First-principles data

[DFT-PBEsol] Al₂Hf (P6/mmm, No. 191): Debye temperature derived from elastic moduli = 385.9 K
[MACE-MPA-0 (machine-learned potential)] Cu₂FeI₄ (I4̄2m, No. 121): Debye temperature derived from elastic moduli = 141.8 K
[DFT-PBEsol] In5AlSb6 (Pmm2): Debye temperature derived from elastic moduli = 203.7 K
[MACE-MPA-0 (machine-learned potential)] O₇Sb₂Zn₂ (C2/m, No. 12): Debye temperature derived from elastic moduli = 318.3 K